Calculated properties

When hexagonal barium strontium gold antimonide BaSrAu2Sb2 (space group P-6m2) is calculated with isotropic Eliashberg theory in PBEsol, with spin-orbit coupling, the T_c obtained from the isotropic Eliashberg equations with spin–orbit coupling (SOC) is 0.0 K. When tetragonal intermetallic Th2Pb (space group I4/mcm) is calculated with isotropic Eliashberg theory in PBEsol, with spin-orbit coupling, the T_c obtained from the isotropic Eliashberg equations with spin–orbit coupling (SOC) is 0.0 K. We ran isotropic Eliashberg theory in PBEsol, with spin-orbit coupling on tetragonal thorium iridium germanide ThIr2Ge2 (space group P4/nmm) and found that its T_c obtained from the isotropic Eliashberg equations with spin–orbit coupling (SOC) is 1.3 K. We ran isotropic Eliashberg theory in PBEsol, with spin-orbit coupling on cubic intermetallic ThBi (space group Fm-3m) and found that its T_c obtained from the isotropic Eliashberg equations with spin–orbit coupling (SOC) is 0.1 K. When cubic intermetallic BaHg (space group Pm-3m) is calculated with isotropic Eliashberg theory in PBEsol, with spin-orbit coupling, the T_c obtained from the isotropic Eliashberg equations with spin–orbit coupling (SOC) is 0.2 K. When cubic intermetallic LiTl (space group Pm-3m) is calculated with isotropic Eliashberg theory in PBEsol, with spin-orbit coupling, the T_c obtained from the isotropic Eliashberg equations with spin–orbit coupling (SOC) is 1.7 K.